First-principles data

Pd$_2$GeIn [C222], at 5 GPa; DFT (PBEsol); V/N 16.3 A^3/atom
Cd$_3$STe$_2$ [I$\bar{4}$m2]; r2SCAN meta-GGA; theoretical smallest valence-to-conduction band gap at the same k-point 1.004 eV